- amorphous gallium zinc oxide with an atomic Ga:Zn ratio of 1:1, O atom (bonded to 1 Ga and 2 Zn; 3.97 Å from the defect) at interstitial H (charge +1; as a hydroxyl; nearest metals Zn at 2.4 Å, Ga at 2.4 Å, Zn at 2.4 Å, Ga at 2.6 Å and Zn at 3.0 Å): HSE06 on r2SCAN geometries (remark: such values missed their lab check; a learned potential made the glass) oxygen-17 quadrupolar coupling C_Q 5.23 MHz
- amorphous indium gallium oxide with an atomic In:Ga ratio of 2:1, O atom (bonded to 2 In and 1 Ga; to 3 In and 1 Ga without the defect; 2.89 Å from the defect) at an O vacancy (charge +2; the missing O was bonded to 2 In and 1 Ga; nearest metals In at 2.0 Å, In at 2.1 Å, Ga at 2.4 Å, In at 2.9 Å and Ga at 3.4 Å): HSE06 on r2SCAN geometries (remark: such values missed their lab check; a learned potential made the glass; includes a lasting rearrangement of the glass) oxygen-17 quadrupolar coupling C_Q 4.48 MHz
- amorphous In-Ga-Zn oxide (In:Ga:Zn = 3:2:1), O atom (bonded to 3 In and 1 Ga; 2.80 Å from the defect) at an O vacancy holding one H (charge +1; as H on metal; the missing O was bonded to 1 Ga and 3 Zn; nearest metals Ga at 1.8 Å, Zn at 2.1 Å, Zn at 2.4 Å, Zn at 2.5 Å and In at 3.2 Å): r2SCAN meta-GGA (remark: such values missed their lab check; a learned potential made the glass) oxygen-17 quadrupolar coupling C_Q 2.75 MHz, electric field gradient asymmetry parameter 0.43
- amorphous Ga-Zn oxide (Ga:Zn = 1:5), O atom (of a hydroxyl; neighbours Zn at 1.97 Å (which has 4 O), Zn at 1.98 Å (4 O), Zn at 2.46 Å (5 O); H at 0.971 Å; 0.97 Å from the defect) at interstitial H (charge +1; as a hydroxyl; nearest metals Zn at 2.3 Å, Zn at 2.3 Å, Zn at 2.5 Å, Zn at 2.6 Å and Zn at 2.6 Å): r2SCAN meta-GGA (remark: such values missed their lab check; a learned potential made the glass) oxygen-17 quadrupolar coupling C_Q -5.90 MHz, electric field gradient asymmetry parameter 0.82
- amorphous multicomponent oxide with In, Ga and Zn cations in a mole ratio of 2:3:1, O atom (neighbours Ga at 1.94 Å (which has 5 O), In at 2.12 Å (6 O), Ga at 2.14 Å (5 O), In at 2.25 Å (5 O); 3.74 Å from the defect) at an O vacancy holding one H (charge +1; as H on metal; the missing O was bonded to 1 In and 2 Ga; nearest metals Ga at 1.8 Å, In at 2.2 Å, Ga at 2.5 Å, Ga at 3.4 Å and Ga at 3.8 Å): LAK on r2SCAN geometries (remark: such values missed their lab check; a learned potential made the glass; the sign means little, as η is near 1) oxygen-17 quadrupolar coupling C_Q -2.36 MHz, electric field gradient asymmetry parameter 0.92
- amorphous indium gallium oxide with an atomic In:Ga ratio of 1:5, O atom (bonded to 3 Ga at 1.82 to 1.96 Å) (the lower in coupling of 2 such), defect-free, quenched sample 5: r2SCAN meta-GGA (remark: such values missed their lab check; a learned potential made the glass) oxygen-17 quadrupolar coupling C_Q 4.18 MHz, electric field gradient asymmetry parameter 0.75
- amorphous In-Ga-Zn oxide (In:Ga:Zn = 1:4:1), O atom (bonded to 1 In, 1 Ga and 1 Zn; 3.48 Å from the defect) at an O vacancy holding one H (charge -1; as H on metal; the missing O was bonded to 3 Ga; nearest metals Ga at 1.5 Å, Ga at 2.1 Å, Ga at 2.4 Å, Ga at 3.7 Å and Ga at 3.8 Å): LAK on r2SCAN geometries (remark: such values missed their lab check; a learned potential made the glass; metals trap two of the electrons, and in HSE06 such forms are almost never as stable as charge +1; the sign means little, as η is near 1) oxygen-17 quadrupolar coupling C_Q -3.82 MHz
- amorphous gallium zinc oxide with an atomic Ga:Zn ratio of 2:1, O atom (bonded to 2 Ga and 1 Zn; 2.66 Å from the defect) at an O vacancy holding one H (charge +1; as H on metal; the missing O was bonded to 2 Ga and 2 Zn; nearest metals Ga at 2.2 Å, Zn at 2.4 Å, Ga at 2.4 Å, Zn at 2.6 Å and Ga at 3.5 Å): r2SCAN meta-GGA (remark: such values missed their lab check; a learned potential made the glass) oxygen-17 quadrupolar coupling C_Q 5.54 MHz, electric field gradient asymmetry parameter 0.25
- amorphous gallium zinc oxide with an atomic Ga:Zn ratio of 5:1, O atom (bonded to 2 Ga and 1 Zn at 1.85 to 2.02 Å), defect-free, quenched sample 8: HSE06 on r2SCAN geometries (remark: such values missed their lab check; a learned potential made the glass) oxygen-17 quadrupolar coupling C_Q 5.64 MHz
- In₂O₃ in the amorphous state, O atom (bonded to 4 In; 3.77 Å from the defect) at interstitial H (charge +1; as a hydroxyl; nearest metals In at 2.4 Å, In at 2.6 Å, In at 2.7 Å, In at 2.9 Å and In at 3.0 Å): r2SCAN meta-GGA (remark: such values missed their lab check; a learned potential made the glass) oxygen-17 quadrupolar coupling C_Q 1.65 MHz, electric field gradient asymmetry parameter 0.64
- amorphous indium zinc oxide with an atomic In:Zn ratio of 2:1, O atom (bonded to 3 In and 1 Zn at 1.97 to 2.25 Å), defect-free, quenched sample 6: r2SCAN meta-GGA (remark: such values missed their lab check; a learned potential made the glass) oxygen-17 quadrupolar coupling C_Q 2.12 MHz, electric field gradient asymmetry parameter 0.40
- non-crystalline InGaZnO₄ formed by cooling at 270 kelvin per picosecond, O atom (bonded to 2 Ga and 1 Zn; 2.99 Å from the defect) at an O vacancy with one H 3.5 Å away (charge -1; as H on metal; the missing O was bonded to 1 In and 3 Zn; the metals nearest to the vacant site are In at 1.6 Å, In at 1.8 Å, Zn at 2.0 Å, Zn at 3.6 Å and In at 3.9 Å): r2SCAN meta-GGA (remark: such values missed their lab check; a learned potential made the glass; metals trap two of the electrons, and in HSE06 such forms are almost never as stable as charge +1; includes a lasting rearrangement of the glass) oxygen-17 quadrupolar coupling C_Q -3.07 MHz, electric field gradient asymmetry parameter 0.89